Calculated properties

r²SCAN run on interstitial O atom in the vicinity of the a-ZrO2/a-Al2O3 interface, 5.3 Å deep in the amorphous ZrO2 measured from interface #1, number of Zr bonds 3 for charge +2 e and 3 for charge -2 e (remark: one site in one model; shallow levels aren't counted; the defect moves or rebonds away from this site; its depth differs with its charge) finished: stable charge with the Fermi level at the VBM of amorphous ZrO2 = 2 e, stable charge with the Fermi level at the CBM of amorphous ZrO2 = -2 e